a tetragonal Zn2MgTe3(100) slab [No. 119] (thickness t = 6.5 Å) was studied in DFT (PBEsol), where its γ_surf equals 0.4 J m-2.
trigonal Ga2Fe2S5 [No. 164] was studied in HSE06 hybrid DFT (remark: not the ground state), where its net spin moment equals 0.9 μB/atom.